At the r²SCAN level, LiZnN (F-43m) shows a mean net atomic charge of Li from Bader analysis of 0.86 e, a mean net atomic charge of Zn from Bader analysis of 0.90 e and a mean net atomic charge of N from Bader analysis of -1.76 e.
At the r²SCAN level, Mg<sub>3</sub>PN (P4/mbm) shows an average atomic basin volume of magnesium from Bader analysis of 5.5 Å3, an average atomic basin volume of phosphorus from Bader analysis of 35.9 Å3 and an average atomic basin volume of nitrogen from Bader analysis of 19.4 Å3.
According to r²SCAN, NaGeH (P2<sub>1</sub>/m) has an average atomic basin volume of sodium from Bader analysis of 10.2 Å3, an average atomic basin volume of germanium from Bader analysis of 32.3 Å3 and an average atomic basin volume of hydrogen from Bader analysis of 10.1 Å3.
At the r²SCAN level, Y<sub>3</sub>Ir<sub>2</sub>PdSn<sub>3</sub> (P-62m) shows a mean atomic volume of 21.2 Å3/atom.
At the r2SCAN+rVV10 level, InSb<sub>3</sub>Se<sub>6</sub> (P2<sub>1</sub>/m) shows a hole mass parallel to the c-axis of 0.24 m_0, a hole effective mass along the b axis of 0.49 m_0 and an a-axis hole mass m<sub>h</sub>,a of 2.5 m_0.
According to r²SCAN, Ce<sub>2</sub>ScB<sub>6</sub>C<sub>3</sub> (P6/mmm) has a L* of 78, an a* value of -4, a CIELAB b* of 9 and a C*<sub>ab</sub> of 10.
According to r²SCAN, LuPdCuCd (F-43m) has a reflectance at 450 nm of 29 %, a reflectance at 550 nm of 69 %, a reflectance at 633 nm of 85 % and a reflectance at 650 nm of 86 %.
At the r²SCAN level, Ti2Pd6Au (C2/m) shows a C<sub>abs</sub>/V of a small sphere in water (400–700 nm) of 8.0 μm²/μm³ and a C<sub>abs</sub>/V of a small sphere in water (700–1350 nm) of 3.3 μm²/μm³.